DFT results

r2SCAN+rVV10 predicts that Au3CO5 in C2/m has an atomic volume of 14.3 Å³/atom.
a study of an altermagnet's splitting in HSE06 (with r2SCAN's k-mesh correction) predicts that FFeH2O2 in Cc has an average altermagnetic splitting ⟨ΔE⟩ from HSE06 of 0.046 eV.
DFT-r2SCAN predicts that BeGeSc2Si in Cmmm has a formation energy per atom of -0.61 eV per atom.
DFT-HSE06 predicts that K2OsO4 in P-62m has a formation energy per atom of -1.38 eV per atom.
r2SCAN+U fit to orders, mean field gives Mn2FeSbO6 in R3 (transition: Curie) a mean-field TC from exchange constants fitted to the energies of magnetic configurations of 395 K.
G0W0 with the Bethe-Salpeter equation (from r2SCAN) gives Cl6Li2Zr in R-3 a G0W0-BSE energy of the first direct exciton of 4.80 eV and a calculated exciton binding energy Eb accounted for in the optical band gap of 1.61 eV.
DFT-PBE predicts that CrHO5S in Cc has a maximum on-site magnetic moment of 2.33 μB, a magnetization of 0.00 T and an energetic preference for ferromagnetism over the lowest-lying alternative ordering of -18 meV per magnetic atom.
r2SCAN+U gives CoCuLa4O8 in C2/m a formation energy per atom of -2.98 eV per atom.
r2SCAN+rVV10 predicts that MgS4Ti2 in R3m (remark: the magnetic order is undecided) has a maximum on-site magnetic moment of 0.77 μB, a magnetization of 0.00 T, an absolute value of the spin polarization at EF of 0.0 % and an energetic preference for ferromagnetism over the lowest-lying alternative ordering of 0.0 meV per magnetic atom.
r2SCAN+rVV10 gives LiIn2AlCl6 in P-3m1 an atomic volume of 23.9 Å³/atom.
r2SCAN+U predicts that Na3Fe2SbO6 in C2/m has a calculated smallest direct band-gap energy Eg,dir of 1.81 eV.
GW (G₀W₀@r2SCAN) predicts that SnI2 in Pnma (start: r²SCAN) has a calculated band gap of 3.14 eV. In experiments on SnI2 (C2/m), the band gap is 2.4 eV.